Calculated properties

Na2Li2B2O5 (space group Cmcm), (100) surface
functional: r2SCAN
surface energy: 0.67 J m⁻²